First-principles data

Calculations on MnHfF6 [R-3] with RPA@PBEsol (remark: doubtful: it includes the strain energy of another functional's geometry) yield an E_f of -3.45 eV per atom.
With DFT-r2SCAN, we obtain for VAu [P4/nmm] (at 8 GPa) (remark: without LO-TO splitting) a highest phonon wavenumber at q = 0 (without LO–TO splitting) of 304 cm⁻¹.
Calculations on Sn3PbCl8 [Cm] with TM (remark: doubtful: it includes the strain energy of another functional's geometry) yield an E_f of -1.14 eV per atom.
Calculations on L12 CdPt3 (+0.8% (001) biaxial strain) with DFT (LDA) yield an electronic density of states near the Fermi level (within about 0.2 eV) of 0.877 states/eV per atom, a mean carrier speed at the Fermi energy of 4.483 10⁵ m/s, an energy difference ΔE with respect to the unstrained lattice of 1.195 meV/atom and an average in-plane stress (σ_xx + σ_yy)/2 (tensile > 0) of 1.363 GPa.
Calculations on AlWSe3S [Amm2, #38] with DFT-HSE06 yield a cell volume per atom of 21.7 Å³/atom.
Calculations on PtMo3Se8 [R-3, #148] with MACE-MPA-0 (machine-learned potential) (remark: without LO-TO splitting) yield a highest phonon wavenumber at q = 0 (without LO–TO splitting) of 171 cm⁻¹.
With DFT-PBEsol, we obtain for Sn2Ni [Pnnm, #58] an electronic density of states near the Fermi level (within about 0.2 eV) of 0.432 states/eV per atom.
With HISS, we obtain for NiAs-type CuSn (-1% (0001) biaxial strain) a computed electronic band gap of 0.00 eV.
With DFT-r2SCAN, we obtain for LaMg3 [Pm-3m, #221] an electronic density of states near the Fermi level (within about 0.2 eV) of 1.109 states/eV per atom and a mean carrier speed at the Fermi energy of 3.512 10⁵ m/s.
Calculations on FePdCu2 [P4mm] (+2% uniaxial strain along [100]) with DFT-PBEsol yield an electronic density of states near the Fermi level (within about 0.2 eV) of 0.612 states/eV per atom, a mean carrier speed at the Fermi energy of 4.189 10⁵ m/s, a spin polarisation of the electronic states near the Fermi level of -44.11 %, a largest single-site spin moment (m_max) of 2.773 μ_B, an energy difference ΔE with respect to the unstrained lattice of 2.315 meV/atom and a uniaxial stress σ (positive in tension) of 2.684 GPa.
Calculations on TiNbRu6 [P4/mmm] with PET-MAD-S 1.6 (machine-learned potential) yield a minimum optical phonon frequency ω_min at the Γ point (imaginary modes negative) of 118.4 cm⁻¹.
With DFT-r2SCAN, we obtain for AlKF2Cl2 [P4/mmm, #123] an E_f of -2.84 eV per atom.
With DFT-PBEsol, we obtain for ordered Si0.5Ge0.5 [P3m1, #156] a minimum optical phonon frequency ω_min at the Γ point (imaginary modes negative) of 63.98 cm⁻¹.
Calculations on PbVO2 [R-3m, #166] (+2% uniaxial deformation along [11-20], cell otherwise fixed) with DFT-PBEsol yield an electronic density of states near the Fermi level (within about 0.2 eV) of 0.952 states/eV per atom, a mean carrier speed at the Fermi energy of 2.225 10⁵ m/s, a spin polarisation of the electronic states near the Fermi level of 89.82 %, a largest single-site spin moment (m_max) of 1.494 μ_B, an energy difference ΔE with respect to the unstrained lattice of 2.243 meV/atom and a uniaxial stress σ (positive in tension) of 3.153 GPa.
Calculations on BeCu2Cl4 [I-42m] (at 16 GPa) with DFT-r2SCAN yield a computed smallest direct gap of 3.357 eV.
With PET-MAD-S 1.6 (machine-learned potential), we obtain for Sn5PbSe6 [C2/m, #12] a cell volume per atom of 27.8 Å³/atom.
With r2SCAN+D3(BJ), we obtain for ordered Mg0.2Hg0.4Zn0.4Te [Imm2, #44] a computed electronic band gap of 0.72 eV.
Calculations on ordered BaI0.5Br1.5 [P-4m2, #115] with PET-OMat-S+D3(BJ) (machine-learned potential) yield a bulk modulus of 24 GPa.
With DFT-PBEsol, we obtain for Cd5SSe3Te [R3m] (-1.2% uniaxial strain along [11-20]) (remark: without LO-TO splitting) a highest phonon wavenumber at q = 0 (without LO–TO splitting) of 275 cm⁻¹.
Calculations on Ga4Ag4Sc3Zr [C2/m, #12] with HISS yield a cell volume per atom of 18.6 Å³/atom.
Calculations on ZnAuY4 [P4/mmm, #123] with rSCAN yield an electronic density of states near the Fermi level (within about 0.2 eV) of 1.298 states/eV per atom.
With revPBE0, we obtain for MgCa2NP [P4/mmm, #123] a computed smallest direct gap of 1.037 eV.
Calculations on In2Pd2Sc [P-3m1, #164] with PET-OMAD-S (machine-learned potential) yield an E_f of -0.69 eV per atom.
With MACE-MPA-0 (machine-learned potential), we obtain for Li2AcAlTeSe2S [P1] an E_f of -1.35 eV per atom.
With SevenNet-0 (machine-learned potential), we obtain for Ag2LaSrGe2 [P-3m1, #164] a G_H of 19.00 GPa, a Young's modulus (Voigt–Reuss–Hill average) of 50.02 GPa, an elastic stiffness coefficient c11 of 95.00 GPa, an elastic stiffness coefficient c12 of 43.88 GPa, an elastic stiffness coefficient c13 of 34.76 GPa and an elastic stiffness coefficient c33 of 40.91 GPa.
With DFT-PBEsol, we obtain for MnKF2Cl2 [P4/mmm, #123] an elastic stiffness coefficient c13 of 23.80 GPa, an elastic stiffness coefficient c33 of 78.57 GPa, an elastic stiffness coefficient c44 of 16.98 GPa, a largest single-site spin moment (m_max) of 3.458 μ_B, a Poisson's ratio ν_H in the Hill approximation of 0.285 and an isotropic aggregate V_P of 5.433 km s⁻¹.
With SCAN+rVV10, we obtain for Mg2Pb3S5 [R-3m] a conduction-band effective mass of 0.37 m0.
Calculations on TiAg3F7 [R3m, #160] (+2% uniaxial deformation along [11-20], cell otherwise fixed) with HSE12s yield a computed electronic band gap of 3.83 eV.
With HSE06+D3(BJ), we obtain for Bi2S2Te [C2/m, #12] a minimum optical phonon frequency ω_min at the Γ point (imaginary modes negative) of 48.12 cm⁻¹.
Calculations on AgAuNi2 [Fm-3m, #225] (in the Ni2AuSn lattice) with DFT (LDA) (remark: without LO-TO splitting) yield a highest phonon wavenumber at q = 0 (without LO–TO splitting) of 201 cm⁻¹.
Calculations on TlLiS [P3m1, #156] (shear strain of +3.38% between the [0001] and [1-100] directions) with r2SCAN+D4 yield a minimum optical phonon frequency ω_min at the Γ point (imaginary modes negative) of 101.2 cm⁻¹, a direction-averaged optical dielectric constant of 6.225 and a long-wavelength index of refraction (isotropic average) of 2.495.
With DFT-r2SCAN, we obtain for ordered HgS0.5Se0.25Te0.25 [R3m, #160] a cell volume per atom of 29.1 Å³/atom.